Computed values

When B₂RuY (Pnma, orthorhombic) (r2SCAN-relaxed structure, b < a < c) is calculated with DFT-r2SCAN, the ⟨v_F⟩ is 2.02 ×10⁵ m/s. When D0a NbNi₃ (crystal structure from r2SCAN, cell edges a, c, b in order of increasing length) is calculated with LAK, the ⟨v_F⟩ is 3.25 ×10⁵ m/s. When CaGeNi (P4/nmm, tetragonal) (r2SCAN-relaxed structure) is calculated with DFT-HSE06, the ⟨v_F⟩ is 5.81 ×10⁵ m/s. We ran DFT-HSE06 on Cd₂LaPd (Cmcm, orthorhombic) (crystal structure from r2SCAN, cell edges a, c, b in order of increasing length) and found that its ⟨v_F⟩ is 6.19 ×10⁵ m/s. We ran DFT-HSE06 on Cu₂Si₂Sr (I4/mmm, tetragonal) (r2SCAN-relaxed structure) and found that its ⟨v_F⟩ is 9.87 ×10⁵ m/s. We ran LAK on C₂Cl₅La₄ (Immm, orthorhombic) (r2SCAN-relaxed structure, a < b < c) (remark: without dispersion, so weakly bound layers or chains may lie too far apart) and found that its ⟨v_F⟩ is 4.39 ×10⁵ m/s. When LaRu₂Si₂ (I4/mmm, tetragonal) (r2SCAN-relaxed structure) is calculated with LAK, the ⟨v_F⟩ is 6.07 ×10⁵ m/s. We ran LAK on Pd5GaP (P4/mmm) (r2SCAN structure) (remark: the lattice has imaginary phonons at 295 K in one or more functionals) and found that its ⟨v_F⟩ is 7.32 ×10⁵ m/s. We ran DFT-r2SCAN on Li2AuIn (F-43m) (r2SCAN structure) and found that its ⟨v_F⟩ is 11.5 ×10⁵ m/s. When HgY (Pm3̄m, cubic) (r2SCAN-relaxed structure) is calculated with LAK, the ⟨v_F⟩ is 6.21 ×10⁵ m/s. We ran DFT-PBEsol on IrSiY (Pnma, orthorhombic) (r2SCAN-relaxed structure, b < a < c) and found that its ⟨v_F⟩ is 3.87 ×10⁵ m/s. We ran DFT-HSE06 on HfMoSi (Pnma, orthorhombic) (r2SCAN-relaxed structure, b < a < c) and found that its ⟨v_F⟩ is 5.02 ×10⁵ m/s. We ran DFT-PBEsol on B2 CdY (Pm3̄m, cubic) (r2SCAN-relaxed structure) and found that its ⟨v_F⟩ is 4.06 ×10⁵ m/s. We ran LAK on CRu₃Zr (Pm3̄m, cubic) (r2SCAN-relaxed structure) and found that its ⟨v_F⟩ is 5.76 ×10⁵ m/s. We ran DFT-r2SCAN on Hf2CuSb3 (P-4m2) (r2SCAN structure) and found that its ⟨v_F⟩ is 5.70 ×10⁵ m/s. When LiGe (I41/a) (r2SCAN structure) is calculated with LAK (remark: its Fermi surface is small, so slight doping could change this greatly), the ⟨v_F⟩ is 3.56 ×10⁵ m/s.